## molybdenum (Mo) (#229), hafnium diffusion by exchange with a vacancy, Mo-site substitutional–vacancy pair, vacancy also on the Mo site
PBEsol on r2SCAN geometries results
remark: the same calculation in r2SCAN missed its lab check on differences between solutes
diffusion activation energy at the equilibrium vacancy concentration: 4.22 eV
diffusion activation energy at constant vacancy concentration: 1.24 eV

## (1 2 1)-plane anti-phase boundary produced by a 1/2[1 -1 1] translation in NiAl (structure type CsCl)
r2SCAN results
remark: not checked against measurements
γ_APB: 0.833 J m⁻²